DFT results

Q: What does PBEsol ΔSCF on r²SCAN+rVV10 geometries give for a surface Hf atom (bonded to 6 O; 1.7 Å below the adsorbate-free surface's top heavy atom; one of 3 alike) beside reacted SiH2 (turned into H3OSi (with OH from the slab, on O)) on amorphous HfO2 surface at a coverage of 6.7 OH per nm² (surface coverage 0.84 nm⁻²) (remark: its lab check passed, but had no case like this; one small patch, and a learned potential made the glass; its calibration, in a metal, may not carry over; other products may be lower; less sure, as electrons probably drifted into a level that the hole pulls down; less sure for a transition metal in a compound)?
A: The binding energy Eb of the hafnium 4f7/2 level with respect to the vacuum level of the surface without adsorbates (calibrated to one measured line) is 19.76 eV.